DFT results

When the reaction B(CH3)3(g) → B(CH3)2* + CH3* (dissociative adsorption; B(CH3)2 goes to the C atom and CH3 to the Si atom) at an atom of a step's edge and the lower terrace's nearest (bare Si and bare C) on H-precovered 4H-SiC(000-1) surface with bilayer steps, bare only where the reaction needs open sites (lateral cell area of 2.62 nm²) is calculated with r2SCAN+rVV10, the ZPE correction to the reaction energy, separated reactants → product is 0.05 eV.